Simulation summary

Sr3EuRhO6 in R-3c, no. 167, at 600 K by r²SCAN => κL,a 1.9 W m⁻¹ K⁻¹, κ_lat (b axis) 1.9 W m⁻¹ K⁻¹, κL along c 3.1 W m⁻¹ K⁻¹
NbP2 in C2/m by r2SCAN + SOC (remark: The undoped crystal's own electrons and holes change the coefficient by 10 μV/K or more up to 10²⁰ per cm³ at 300 K, up to 10²¹ at 600 K and up to 10²¹ at 900 K, and the second set's often at heavier doping and lower temperature too. Those values, of which some even have their sign reversed, hang on the overlap, and on giving electrons and holes the same relaxation time. r2SCAN can close a real gap. HSE06 gives these bands no gap) => intrinsic carrier density at 300 K 7.5e+19 cm⁻³, intrinsic carrier density at 600 K 1.2e+20 cm⁻³, intrinsic carrier density at 900 K 1.9e+20 cm⁻³
SrMnPF in P4/nmm, no. 129, at 600 K by r²SCAN => frequency ω at which the normalized cumulative κL reaches 50% 66 cm-1, frequency ω at which the normalized cumulative κL reaches 90% 153 cm-1
Zr3WN6 in Cmc2_1, no. 36 by r²SCAN (remark: signs depend on the cell's orientation) => electronic contribution to the electro-optic coefficient r23 -1.60 pm/V, electronic contribution to the electro-optic coefficient r33 1.42 pm/V, electronic contribution to the electro-optic coefficient r42 -1.40 pm/V, electronic contribution to the electro-optic coefficient r13 -0.75 pm/V, electronic contribution to the electro-optic coefficient r51 -0.69 pm/V
In2Si2O7 in C2/m, no. 12, hole-type charge carriers by r2SCAN + SOC (remark: The holes are so heavy that they may hop rather than move in bands, which the calculation assumes) => S (900 K, doping 1e+18 cm⁻³) 898 μV K⁻¹, S (900 K, doping 1e+19 cm⁻³) 700 μV K⁻¹, S (900 K, doping 1e+20 cm⁻³) 501 μV K⁻¹, S (900 K, doping 1e+21 cm⁻³) 302 μV K⁻¹
Ba3Ta2VO9 in P-3m1, no. 164 by r2SCAN+U => mean on-site force constant Φii of Ba 111 N/m, mean on-site force constant Φii of Ta 498 N/m, mean on-site force constant Φii of V 228 N/m, mean on-site force constant Φii of O 188 N/m
CdZnS2 in Pna2_1, no. 33 by r²SCAN => peak electromechanical coupling k² of the shear thickness mode 2.6 %, maximum effective transverse piezoelectric coefficient e31,f 0.36 C/m2, largest energy harvesting figure of merit e31,f²/ε 1.6 GPa
Ti3Se in Cmcm, no. 63 by r²SCAN => vibrational Helmholtz free energy at 50 K 39 meV atom⁻¹, vibrational Helmholtz free energy at 100 K 37 meV atom⁻¹, vibrational Helmholtz free energy at 200 K 24 meV atom⁻¹, vibrational Helmholtz free energy at 298 K 1 meV atom⁻¹, vibrational Helmholtz free energy at 600 K -112 meV atom⁻¹, vibrational Helmholtz free energy at 1000 K -320 meV atom⁻¹